DFT results

r2SCAN on r2SCAN+rVV10 geometries gives a free-standing (-111) slab of monoclinic (P21/c) Hf0.5Zr0.5O2 with 6 cation layers (Hf and Zr in alternate planes, bare, doped with 1 Ta for Hf and 1 N for O per 44 Å² cell, dopants in the outermost cation layer) (remark: the same calculation in r2SCAN+rVV10 missed its lab check) a segregation energy from the film's middle (negative if favorable) of -0.441 eV per Ta.